First-principles data

According to PBE+D3(BJ), an ultrathin sheet of Mo1 Se1 Te1 (R3m) (2-layer slab) has a harmonic mean of the directional hole effective masses of 1.312 mₑ.
At the DFT-PBEsol level, α-quartz SiO2 (P3_221) (remark: doubtful) shows a harmonic mean of the directional hole effective masses of 3.292 mₑ.
At the AM05 level, Ga3Al3As5P (Cm) shows a harmonic mean of the directional hole effective masses of 0.180 mₑ.
According to PBEsol+D3(BJ), Ga3 In1 S2 Se2 (P3m1) has a harmonic mean of the directional hole effective masses of 0.265 mₑ.